1. Mg6ZnGa (space group Amm2), Cd(Ga) defect, 1 in every 8 substituted: BEEF-vdW (remark: doubtful: it includes the strain energy of another functional's geometry) substitution energy -0.01 eV
2. Cs3RbK2Sb2 (space group P3m1), Ba substituting for K (site 1 of 2), 1 in 8: DFT-r2SCAN substitution energy -0.39 eV
3. MnFe3Se4 (space group P-42m), Te(Se) defect, 1 in every 16 substituted: DFT-HSE06 (remark: doubtful: it includes the strain energy of another functional's geometry) substitution energy 0.49 eV
4. Ca4LaB3O10 (space group Cm), S(O) defect (site 2 of 6), 1 in every 20 substituted: DFT (LDA) (remark: doubtful: it includes the strain energy of another functional's geometry) substitution energy 4.32 eV
5. MgLa3Pt2AuIn2 (space group Amm2), Hg(In) defect, 1 in every 8 substituted: DFT-PBEsol substitution energy 0.12 eV
6. Y2CoNi3As4 (space group C222), Fe substituting for Ni (5-fold site), 1 in 9: PET-OMat-S (machine-learned potential) substitution energy 0.61 eV
7. Li4Ca2MgSi2N6 (space group C2/m), In(Si) defect, 1 in every 4 substituted: rMS-RPBEl (remark: doubtful: it includes the strain energy of another functional's geometry) substitution energy 6.03 eV
8. hexagonal GaTe (space group P63/mmc), Nb substituting for Ga, 1 in 16: DFT (LDA) (remark: doubtful: a missing or small moment may come from starting with too little spin, or none) substitution energy 2.51 eV
9. SrAuP (space group P63/mmc), Cd substituting for Au, 1 in 8: DFT-PBEsol substitution energy 1.23 eV
10. MgIrCuAl (space group F-43m), Ru(Ir) defect, 1 in every 8 substituted: DFT-PBEsol substitution energy 0.68 eV
11. elpasolite-type K2LiFeF6 (space group Fm-3m), Br(F) defect, 1 in every 24 substituted: DFT-PBEsol substitution energy 3.32 eV
12. YGe2NbO8 (space group I-4m2), Sb substituting for Ge (site 1 of 2), 1 in 6: DFT-PBEsol substitution energy 2.93 eV
13. BeGePAs (space group I2_12_12_1), C(P) defect, 1 in every 16 substituted: r²SCAN+D3(BJ)-ATM (remark: doubtful) substitution energy 2.53 eV
14. LaBiAl2O6 (space group R3), Sn(Bi) defect, 1 in every 4 substituted: DFT-PBEsol substitution energy 0.68 eV
15. BaZn2Sb2 (space group I4/mmm), Si(Sb) defect, 1 in every 10 substituted: SevenNet-0 (machine-learned potential) substitution energy 0.80 eV
16. FeGa3 (space group P4_2/mnm), Mn(Fe) defect, 1 in every 8 substituted: optB88-vdW (remark: doubtful: it includes the strain energy of another functional's geometry) substitution energy 0.51 eV
17. ZnAl2O4 spinel (space group Fd-3m), Ni substituting for Al, 1 in 16: r²SCAN+rVV10 substitution energy 5.96 eV
18. Zn7S5Te2 (space group P1), As substituting for S (site 3 of 5), 1 in 10: DFT (LDA) (remark: doubtful: it includes the strain energy of another functional's geometry) substitution energy 2.33 eV
19. ZrSn4S6Se4 (space group P3m1), N(S) defect (site 4 of 6), 1 in every 18 substituted: HSE06+D3(BJ) substitution energy 3.36 eV
20. BaZn5 (space group Cmcm), Ca(Ba) defect, 1 in every 4 substituted: DFT-HSE06 substitution energy 0.23 eV
21. chalcopyrite AgAlTe2, Mo(Al) defect, 1 in every 8 substituted: r²SCAN+rVV10 substitution energy 3.14 eV
22. Sr2WAgO6 (space group C2/m), Ca substituting for Sr, 1 in 6: DFT-PBEsol substitution energy 0.06 eV
23. CsCrSe2 (space group R-3m), Cl(Se) defect, 1 in every 14 substituted: DFT-PBEsol substitution energy -0.16 eV
24. YBiO2I2, Te(I) defect (next to 1 Bi, 4 I, 4 O and 4 Y) in a sheet, 1 in every 8 substituted: DFT-PBEsol substitution energy 2.20 eV
25. ZnReF6 (space group R-3), Ag(Zn) defect, 1 in every 4 substituted: DFT-PBEsol substitution energy 2.62 eV
26. ordered InP0.75Sb0.25 (space group Pmm2), Fe(In) defect (next to 2 P and 2 Sb), 1 in every 16 substituted: MS1 (remark: doubtful: it includes the strain energy of another functional's geometry) substitution energy 1.01 eV
27. Y6PAs5 (space group C2/m), Ba(Y) defect (site 1 of 2), 1 in every 18 substituted: r²SCAN+SOC (remark: doubtful: it includes the strain energy of another functional's geometry) substitution energy 2.46 eV
28. kesterite Cu2ZnGeS4, Te(Cu) defect (site 2 of 2), 1 in every 8 substituted: DFT-PBEsol (remark: doubtful: the cells may differ in a second way, such as a distortion that only some of them made, so their differences needn't come from the stated change) substitution energy 3.01 eV
29. ordered W0.75Mo0.25S1.25Te0.75 (space group P3m1), Se(Te) defect (site 1 of 3), 1 in every 9 substituted: vdW-DF3-opt2 (remark: doubtful: it includes the strain energy of another functional's geometry) substitution energy -0.97 eV
30. Ag6SiSO8 (space group I4_1/amd), Hg(Ag) defect (5-fold site), 1 in every 12 substituted: SCAN+rVV10 (remark: doubtful: it includes the strain energy of another functional's geometry) substitution energy 0.41 eV
31. ordered In0.875Al0.125P0.5As0.5 (space group Cm), Sb(P) defect (site 2 of 4), 1 in every 12 substituted: DFT-r2SCAN substitution energy 0.54 eV
32. Pt2Ga2Al (space group P-3m1), Si(Ga) defect, 1 in every 18 substituted: DFT-HSE06 substitution energy 0.50 eV